reaction Zr(MeCp)2* → Zr(cyclo[C(CH2)CHCHCHCH])(MeCp)* + H* on Si-terminated ZrSi2(021) (axes c < a < b) by rev-vdW-DF2 → C-H distance in the transition state (breaking bond) 1.70 Å, magnitude of the transition state's imaginary frequency (rigid slab) 728 cm-1, net Bader charge on the adsorbate in the transition state -0.10 e, zero-point correction to the forward barrier -0.20 eV
reaction Rh(EtCp)(chd)* → Rh(cyclo[C(CHCH3)CHCHCHCH])(chd)* + H* on Rh(111) precovered with 7.6 O per nm², 1.57 nm² cell, chd: 1,3-cyclohexadiene by rev-vdW-DF2 (remark: the layer has a lower arrangement that the search missed; the barrier may be too high, as the path starts above the reactants' lowest state; counts from the reactant's rearranged layer; the top may be too high, as its layer is in a higher form than the reactant's; the search may have missed a lower arrangement of the layer) → C-H distance in the transition state (breaking bond) 1.50 Å, magnitude of the transition state's imaginary frequency (rigid slab) 874 cm-1, net Bader charge on the adsorbate in the transition state 0.42 e, zero-point correction to the forward barrier -0.20 eV
loss of one H atom from adsorbed CH3CH(CH3)OH to the Mo(110) surface, leaving CH3C(CH3)OH* and H*, at a CO precoverage of 10.7 per nm², slab cell with a surface area of 1.12 nm² by rev-vdW-DF2 (remark: the barrier may be too high, as the path starts above the reactants' lowest state; the layer rearranges into a higher form than its reference, and a lower one may exist; the barrier may be too low, as DFT didn't follow the whole path) → C-H distance in the transition state (breaking bond) 1.65 Å, magnitude of the transition state's imaginary frequency (rigid slab) 779 cm-1, net Bader charge on the adsorbate in the transition state 0.36 e, zero-point correction to the forward barrier -0.12 eV
CH3CH2CH3* → CH3CHCH3* + H*, Al/Cu-terminated η2-CuAl(001), axes b < c < a by rev-vdW-DF2 → C-H distance in the transition state (breaking bond) 1.62 Å, magnitude of the transition state's imaginary frequency (rigid slab) 1082 cm-1, net Bader charge on the adsorbate in the transition state -0.61 e, zero-point correction to the forward barrier -0.18 eV